Computed values

4H-SiC (space group P63mc), complex of a B dopant on a C site and O at an interstitial site, 4H polytype, charge 0, spin 1/2, on the hexagonal site of C, about Cs symmetry, nucleus: Si with 4 C at 1.88 to 1.89 Å, 4.66 Å from the atom with the most spin by r2SCAN on HSE06 geometries (remark: this charge is never the stable one; the isotropic part lacks core polarization) -> ²⁹Si isotropic hyperfine coupling constant -37.6 MHz, ²⁹Si anisotropic hyperfine parameter b (with A∥ = a + 2b) -4.96 MHz
α-quartz SiO2 (space group P3221), complex of H at an interstitial site and an O interstitial, charge 0, spin 1/2, about C1 symmetry, nucleus: Si with 4 O at 1.60 to 1.61 Å, 2.9 Å from the atom with the most spin by DD-PBE0 on HSE06 geometries (remark: the isotropic part lacks core polarization) -> ²⁹Si isotropic hyperfine coupling constant 1.89 MHz, ²⁹Si anisotropic hyperfine parameter b (with A∥ = a + 2b) -0.57 MHz